r2SCAN + spin-orbit coupling run on monoclinic K₄Na₂TeO₆ in P2₁/c, monoclinic, conduction electrons finished: 300 K Seebeck coefficient when doped to 1e+18 carriers per cubic centimeter = -393 uV/K, 300 K Seebeck coefficient when doped to 1e+19 carriers per cubic centimeter = -203 uV/K, 300 K Seebeck coefficient when doped to 1e+20 carriers per cubic centimeter = -63 uV/K